{"formula": "(001) Fe₂LaSi₂ surface", "sg": "No. 139", "case": "spin-unpolarized", "xc": "PBEsol", "work function Φ [eV]": 1.99}
{"formula": "(104) Os₃Zr₅C surface", "sg": "No. 123", "xc": "r²SCAN", "work function Φ [eV]": 4.22}
{"formula": "(151) Pd₄Ni₂Sc surface", "sg": "No. 65", "xc": "PBEsol", "work function Φ [eV]": 4.64}
{"formula": "(201) Nb₂YO₆ surface", "sg": "No. 62", "xc": "r²SCAN", "work function Φ [eV]": 2.86}
{"formula": "La5Ni2", "sg": "C2/c", "case": "(312) surface, no spin", "xc": "r²SCAN", "work function Φ [eV]": 2.74}
{"formula": "(011̄2) AlZnAu₄Sc₂ surface", "sg": "No. 164", "xc": "r²SCAN", "work function Φ [eV]": 3.98}
{"formula": "(210) MnMo surface", "sg": "No. 221", "xc": "r²SCAN", "work function Φ [eV]": 4.02}
{"formula": "(103) Sn₂Ru₄TaLu surface", "sg": "No. 141", "xc": "r²SCAN", "work function Φ [eV]": 3.99}